First-principles data

| formula | space group | measured | theory | remark | formation enthalpy [eV per atom] |
|---|---|---|---|---|---|
| Fe4N | P-43m | formation enthalpy -11.1 kJ/mol (cubic, 298 K) | DFT (PBE) | - | 0.29 |
| CoPtSi4 | R-3m | - | r2SCAN meta-GGA | doubtful: it includes the strain energy of another functional's geometry | -0.42 |
| Ti2SrBaO6 | P4/mmm | - | DFT (PBE) | - | -3.12 |
| GeBi2Sb2Se7 | P3m1 | - | PET-OMAD-S (machine-learned potential) | doubtful: it includes the strain energy of another functional's geometry | -0.30 |
| SnNbPb2O6 | P4mm | - | MACE-MPA-0 (machine-learned potential) | doubtful: it relaxed to a cell whose proportions differ from the given one's by over 8% | -1.84 |
| Mn12Eu2P7 | P-6 | - | PBE+U | - | -0.57 |
| Zn3Cd4S7 | Imm2 | - | DFT (PBE) | - | -0.69 |
| Pb6OS5 | C2/m | - | SevenNet-0 (machine-learned potential) | - | -0.57 |